DFT results

formula  symmetry  theory  remark  energy of mixing from Pb2LaNbO6 and Pb2LaNbS6 in the Pmm2 structure [meV/atom]
NbLaPb₂S₅O  Pmm2, no. 25  DFT-PBEsol  doubtful: the cell and its end members may not have kept one structure  2.814